First-principles data

Ti6NbMoC4 (R3m) by HSE06 => average volume per atom 12.9 Å3/atom
Pb₂SnS₂Te (P3̄m1), at a pressure of 4 GPa by r²SCAN (remark: without LO-TO splitting) => maximum zone-center phonon frequency (no LO-TO splitting) 234 1/cm